{"compound": "Ga2TaAsO8", "space_group": "Cmmm, no. 65", "method": "SevenNet-l3i5 (machine-learned potential)", "softest optical mode frequency at q = 0 (negative if unstable) [cm⁻¹]": 72.55}